## monoclinic FH4Na5 in C2/m
SevenNet-l3i5 (machine-learned potential) results
minimum optical phonon frequency ω_min at the Γ point (imaginary modes negative): 102.7 cm-1

## TiAuIn in F-43m
LDA results
minimum optical phonon frequency ω_min at the Γ point (imaginary modes negative): 174.1 cm-1

## rhombohedral zinc scandium gallium oxide Zn2ScGa3O8 in R-3m
MACE-MPA-0 (machine-learned potential) results
minimum optical phonon frequency ω_min at the Γ point (imaginary modes negative): 112.1 cm-1

## orthorhombic ordered Sn0.5Si0.5O2 in Cmmm, uniaxially strained by -1% along [001]
PBEsol results
minimum optical phonon frequency ω_min at the Γ point (imaginary modes negative): 131.6 cm-1
lattice thermal conductivity (κxx + κyy + κzz)/3 at 300 K: 34.98 W/(m K)
mean κ_lat of the monoisotopic crystal at T = 300 K: 36.50 W/(m K)

## monoclinic BiI2SbTe2 in Pm
HSE06+D3 results
minimum optical phonon frequency ω_min at the Γ point (imaginary modes negative): 43.18 cm-1

## trigonal ordered GeS0.5Se1.25Te0.25 in P3m1
r2SCAN+rVV10 results
minimum optical phonon frequency ω_min at the Γ point (imaginary modes negative): 12.98 cm-1

## rhombohedral lithium ruthenium fluoride LiRuF6 in R-3
PBEsol results
minimum optical phonon frequency ω_min at the Γ point (imaginary modes negative): 66.88 cm-1

## orthorhombic niobium tungsten molybdenum carbide NbW2MoC4 in Cmm2
PET-OMat-S (machine-learned potential) results
minimum optical phonon frequency ω_min at the Γ point (imaginary modes negative): 191.9 cm-1

## hexagonal TaAu2 intermetallic in P6/mmm
PBEsol results
minimum optical phonon frequency ω_min at the Γ point (imaginary modes negative): 44.84 cm-1

## ilmenite-type calcium stannate, uniaxially strained by -3% along [11-20]
rigid-ion Morse (force field) results
minimum optical phonon frequency ω_min at the Γ point (imaginary modes negative): 176.2 cm-1

## B1 zinc oxide, uniaxial strain ∥ [001]: +1%, transverse dimensions constant
PBEsol results
minimum optical phonon frequency ω_min at the Γ point (imaginary modes negative): 200.5 cm-1

## KAuS in Cmcm
r2SCAN results
minimum optical phonon frequency ω_min at the Γ point (imaginary modes negative): 45.76 cm-1